Computed values

r2SCAN+rVV10 predicts that the (0001) surface of Mn3C6N8S3 (P-6) has an E_surf of 0.03 J/m².